First-principles data

gallium nitride (GaN), S dopant on a N site complexed with a Li dopant on a Ga site, charge +1, spin 1, about Cs symmetry, nucleus: Ga with 4 N at 1.94 to 1.95 Å, 3.53 Å from the atom with the most spin, mean of 2 alike
functional: HSE06
remark: the isotropic part lacks core polarization
A_iso(⁶⁹Ga): -5.21 MHz
anisotropic part (A∥ − a_iso)/2 of the ⁶⁹Ga hyperfine interaction: 0.26 MHz